PbBAsS4 (P21); r2SCAN+rVV10; E(VB) − E(VB−1) 0.00 eV
MgFe4As12 (Im-3); r²SCAN; volume 16.9 Å^3/atom